Calculated properties

Crystal & Space group & Method & Result \\
\hline
ZnMoCl$_{4}$ & No. 8 & r2SCAN+U+rVV10 & density 3.31 g/cm³; energy above competing phases 94 meV/atom \\
YZnGa & P-6m2 & r2SCAN & density 6.22 g/cm³; cohesive energy 3.47 eV/atom; states at Fermi level 0.124 per eV per atom \\
GdCrIr4 & Cmmm & r2SCAN & density 15.90 g/cm³; energy above competing phases 204 meV/atom; cohesive energy 6.33 eV/atom; states at Fermi level 0.78 per eV per atom \\
Fe2NiPd4Au & P4/mmm & r2SCAN & density 11.61 g/cm³; energy above competing phases 38 meV/atom; cohesive energy 4.34 eV/atom; states at Fermi level 0.58 per eV per atom \\
LaY$_{2}$Ge$_{6}$ & No. 137 & r2SCAN & density 6.26 g/cm³; energy above competing phases 48 meV/atom; cohesive energy 4.60 eV/atom; states at Fermi level 0.36 per eV per atom \\
AgCuMnTe2 & Cc & r2SCAN & density 6.02 g/cm³; energy above competing phases 67 meV/atom; cohesive energy 3.13 eV/atom \\
Mg$_{9}$Ni$_{4}$Al$_{2}$O$_{16}$ & No. 123 & PBEsol & density 4.43 g/cm³ \\
Ti$_{4}$Nb$_{13}$ & No. 87 & r2SCAN & density 7.69 g/cm³; energy above competing phases 46 meV/atom; cohesive energy 5.97 eV/atom; states at Fermi level 1.76 per eV per atom \\
Y$_{2}$Co$_{3}$Ni & No. 166 & r2SCAN & density 7.38 g/cm³; cohesive energy 4.69 eV/atom; states at Fermi level 0.30 per eV per atom \\
BaSrCrF6 & Pmmm & r2SCAN+U & density 3.49 g/cm³ \\
dibarium ferrite & No. 139 & r2SCAN+rVV10 & density 5.94 g/cm³; cohesive energy 5.41 eV/atom \\
TiPtAl & P63/mmc & r2SCAN & density 9.75 g/cm³; energy above competing phases 10 meV/atom; cohesive energy 5.64 eV/atom; states at Fermi level 0.51 per eV per atom \\
YPtCd$_{2}$ & No. 225 & r2SCAN & density 10.55 g/cm³; energy above competing phases 221 meV/atom; cohesive energy 3.49 eV/atom; states at Fermi level 0.40 per eV per atom \\
MnFe$_{4}$Ru$_{7}$Ga$_{4}$ & No. 215 & r2SCAN & density 9.89 g/cm³; energy above competing phases 14 meV/atom; cohesive energy 5.06 eV/atom; states at Fermi level 0.52 per eV per atom \\
Cs$_{5}$Te$_{2}$Cl & No. 63 & PBE & density 2.65 g/cm³; energy above competing phases 96 meV/atom; cohesive energy 2.42 eV/atom \\
Au$_{2}$PS$_{2}$ & No. 12 & r2SCAN+rVV10 & density 7.41 g/cm³; cohesive energy 3.57 eV/atom \\
Rb$_{2}$ReBr$_{6}$ & No. 164 & r2SCAN+rVV10 & density 4.91 g/cm³; energy above competing phases 36 meV/atom; cohesive energy 3.25 eV/atom \\
Sr$_{2}$La$_{2}$CoN$_{4}$ & No. 139 & r2SCAN & density 5.66 g/cm³; energy above competing phases 5 meV/atom; cohesive energy 4.98 eV/atom \\
KLaAl$_{2}$Si$_{2}$ & No. 164 & r2SCAN & density 3.10 g/cm³; cohesive energy 3.93 eV/atom; states at Fermi level 0.29 per eV per atom \\
lutetium oxychloride & No. 166 & r2SCAN+rVV10 & density 6.93 g/cm³; energy above competing phases -106 meV/atom; cohesive energy 6.37 eV/atom \\
MnPtO3 & R3c & r2SCAN & density 8.97 g/cm³; cohesive energy 4.61 eV/atom \\
Ba$_{2}$MnSbO$_{6}$ & No. 139 & r2SCAN & density 6.76 g/cm³; cohesive energy 5.14 eV/atom \\
BaSrCaN$_{2}$ & No. 156 & r2SCAN & density 4.44 g/cm³; cohesive energy 3.73 eV/atom \\
V$_{5}$Co$_{2}$B$_{12}$ & No. 71 & r2SCAN & density 5.68 g/cm³; energy above competing phases 0 meV/atom; cohesive energy 6.32 eV/atom; states at Fermi level 0.37 per eV per atom \\